DFT results

hybrid DFT (HSE06) predicts that the In_Zn defect in ordered Mg₀.₅Zn₀.₅Se (P4̄m2, no. 115) (ordered alloy) has a closest indium–selenium distance, charge state +1 of 2.59 Å and an off-center displacement of In (charge state +1) of 0.01 Å.